DFT results

According to optB88-vdW//rev-vdW-DF2, Al(CH3)F2(ads) → Al(CH3)F(ads) + F(ads) on Al-terminated D023-ZrAl3(110) (remark: the same calculation in rev-vdW-DF2 missed its lab check) has a reaction barrier measured from the adsorbed reactant of 0.46 eV and an apparent activation barrier, referenced to the gas-phase reactant of -1.55 eV.

At the r2SCAN ΔSCF on r2SCAN+rVV10 geometries level, a W atom (bonded to 5 Cl, and to 2 Si and 2 Ni of the surface) of intact adsorbed WCl5 on bare NiSi(010), in the setting Pnma, whose b is the shortest axis (coverage 0.89 per nm²) (remark: not checked against measurements; the thin slab distorts; the surface is metastable, as it has a lower form; at best metastable, as a reacted form is lower; about the mean of a spin-split line; less sure for a transition metal in a compound) shows an E_B(W 4f7/2) + Φ(adsorbate-free surface) − E_B(W 4f7/2 of W bonded to 6 F in gas-phase WF6) of -9.06 eV, an initial-state W 4f7/2 binding energy shift (vs. W bound to 6 F in gaseous WF6, work function of the adsorbate-free surface added) of -4.77 eV and a final-state (FS) term of the W 4f7/2 CLS (ref. W bound to 6 F in WF6 gas, adsorbate-free surface WF added) of -4.29 eV.

According to r²SCAN, a native O interstitial (O_i) in rock-salt MgO (M_tot = 1 μ_B at q = +1, M_tot = 0 μ_B at q = 0) (remark: from an extrapolated curve; such barriers missed their lab check, and real ones can be far lower) has a height of the crossing point above the initial-state minimum in the configuration coordinate diagram, hole capture at q = 0 of 0.16 eV and a Marcus barrier height for hole trapping at the defect with charge 0 of 0.17 eV.

According to LAK on r2SCAN geometries, an H atom (neighbours Ga at 1.65 Å (which has 4 O), In at 1.94 Å (5 O); nearest O at 2.35 and 2.48 Å; H at 2.05 Å) at an O vacancy holding two H (charge 0; as two H on metals; the missing O was bonded to 2 In and 2 Ga; nearest metals Ga at 2.2 Å, Ga at 2.2 Å, In at 2.3 Å, In at 2.8 Å and In at 3.4 Å) in amorphous ternary oxide containing indium and gallium in a mole ratio of 1 to 1 (remark: such values missed their lab check, which had only other elements; a learned potential made the glass) has a ²H quadrupole coupling constant C_Q of 0.052 MHz and a η_Q of 0.85.